Crystal  Symmetry  Case  Method  Remark  Calculated E_gap [eV]
orthorhombic ordered Si0.375Ge0.625  Pmm2, No. 25  (100)-plane biaxial strain: +1.5%  GFN1-xTB (tight binding)  -  0.00
tetragonal Mo-Co compound Mo2Co  I4/mcm, No. 140  lattice parameters set to Ta2Co values  DFT (PBEsol)  -  0.00
MnTe (manganese telluride)  -  2D slab  HSE03  not the ground state  0.00
orthorhombic InGa2AlSb4 (indium gallium aluminum antimonide)  Pmm2, No. 25  -  r2SCAN meta-GGA  -  0.55